{"compound": "V2B3", "space_group": "Cmcm", "method": "PBEsol", "remark": "not checked against measurements", "squared Drude plasma energy (along a) [eV²]": 20.5, "squared Drude plasma energy (along b) [eV²]": 16.3, "squared Drude plasma energy (along c) [eV²]": 26.7}